Simulation summary

1. cubic MnAlTe (space group #216), keeping the MnRhTe lattice: r2SCAN net magnetization 1.13 μB/atom
2. monoclinic CrBiO4 (space group #15): LDA net magnetization 0.17 μB/atom
3. cubic Co3NiRu4 (space group #229), keeping the Co3NiMn4 lattice: r2SCAN net magnetization 0.96 μB/atom
4. trigonal SrMn2Bi2 (space group #164), keeping the CaMn2Bi2 lattice: HISS net magnetization 2.00 μB/atom
5. cubic Co4N (tetracobalt nitride) (space group #221), +2% axial strain along [111] at fixed cross-section: WC net magnetization 1.25 μB/atom
6. VFeRhPt (space group Pmmm), -0.5% uniaxial strain along [001]: r2SCAN+rVV10 (remark: doubtful) net magnetization 0.42 μB/atom
7. rhombohedral SrVF6 (space group #166), biaxial ε∥ = +1%, (11-20) plane: r2SCANh net magnetization 0.12 μB/atom
8. tetragonal Mn3AgN (space group #115): PBEsol+SOC net magnetization 0.00 μB/atom
9. NbRuCo2 (space group P4/mmm), on the lattice of VRuCo2: HSE12s net magnetization 0.67 μB/atom
10. CoMn7 (space group Fm-3m), on the lattice of CoNi7: TM net magnetization 0.36 μB/atom
11. trigonal ZrV2S4Se2 (space group #164), (0001)-plane biaxial strain: -2.25%, cell clamped out of plane: rVV10 net magnetization 0.22 μB/atom
12. tetragonal CrCo5 (space group #123): MS-B86bl net magnetization 1.34 μB/atom
13. orthorhombic NiIrCo2 (space group #22): r2SCAN+rVV10 net magnetization 1.38 μB/atom
14. tetragonal Fe3SnAl2 (space group #123), keeping the Fe3GaAl2 lattice: PBEsol net magnetization 0.18 μB/atom
15. hcp Co (space group P63/mmc), -2% uniaxial strain along [1-100]: PBEsol+SOC net magnetization 1.57 μB/atom; vs lab value: unstrained Co (P63/mmc): saturation moment per atom 1.72 μB (bulk)
16. trigonal Fe2Ga2S5 (space group #164), +2.4% strain applied along the [11-20] axis: PBEsol+SOC (remark: not the ground state) net magnetization 0.82 μB/atom
17. Rb2MnI4 (space group I4/mmm), -2.25% biaxial strain in the (001) plane, other dimensions held: HSE06 net magnetization 0.00 μB/atom
18. Heusler GdPd2In: optB88-vdW+U net magnetization 1.82 μB/atom
19. tetragonal Fr2MoOCl5 (space group #107): HISS net magnetization 0.11 μB/atom
20. B2 MnPd, biaxial ε∥ = +1%, (110) plane: r2SCAN (remark: not the ground state) net magnetization 2.29 μB/atom
21. orthorhombic Ta2NbVS8 (space group #25): r2SCAN+SOC net magnetization 0.15 μB/atom
22. Mn4Co4BiSb3 (space group P-43m): PBEsol net magnetization 1.00 μB/atom
23. tetragonal FePt4 (space group #87): BLYP net magnetization 0.79 μB/atom
24. V2Se5 (space group P21/m): vdW-DF-cx net magnetization 0.18 μB/atom